| crystal | symmetry | case | functional | result |
|---|---|---|---|---|
| tetragonal Nb₄N₅ | No. 87 | point defect C(N) (5-fold site), substitution level 1/20 | HSE | N(E) within ~0.4 eV of E_F 0.160 states/eV per atom |
| monoclinic ZrTeSe₄ | No. 10 | two-dimensional crystal, 2-layer stack | DFT-LDA | cleaving energy 0.3 J/m² |
| trigonal Ta₂ScK₃O₉ | No. 164 | - | GGA-PBEsol | N(E) within ~0.4 eV of E_F 0.568 states/eV per atom |
| cubic AlIrTcTa | No. 216 | (110) facet, slab thickness = 13.1 Å | DFT-LDA | N(E) within ~0.2 eV of E_F 0.437 states/eV per atom |
| tetragonal TaFr₂OCl₅ | No. 107 | (100) facet, slab thickness = 14.2 Å | SOGGA | ionization energy 6.6 eV |
| orthorhombic SnPbSeTe | No. 25 | - | HSE | theoretical E_gap (HOMO-LUMO) 0.118 eV |
| Heusler AlCo₂Ti | - | point defect Nb(Al), 25% Nb doping | PBEsol+SOC | N(E) within ~0.4 eV of E_F 0.840 states/eV per atom; net spin magnetization integrated over the cell 5.376 μ_B; maximum local spin moment 0.736 μ_B; maximum absolute local orbital moment 0.024 μ_B |
| tetragonal CoWTi₂ | No. 123 | neutral point defect V(Ti), 32 atoms/cell | r²SCAN | N(E) within ~0.4 eV of E_F 0.778 states/eV per atom; spin polarization around the Fermi energy 10.90 %; maximum local spin moment 1.229 μ_B |
| triclinic ordered Ba₂SiTe₂.₅S₁.₅ | No. 1 | - | PET-OMat-S (machine-learned potential) | polycrystalline transverse sound velocity 1.571 km s⁻¹; Debye temperature from elastic constants 157.4 K |
| orthorhombic ordered Hf₀.₂₅Ti₀.₇₅N | No. 47 | - | r²SCAN | N(E) within ~0.4 eV of E_F 0.386 states/eV per atom |
| tetragonal Ga₂WTi₂ | No. 127 | - | r²SCAN | formation energy -0.4 eV atom⁻¹ |
| tetragonal Al₃Mn | No. 136 | (100) facet, slab thickness = 9.3 Å | r2SCAN+rVV10 | N(E) within ~0.2 eV of E_F 0.493 states/eV per atom; spin polarization around the Fermi energy 18.79 %; maximum local spin moment 3.837 μ_B |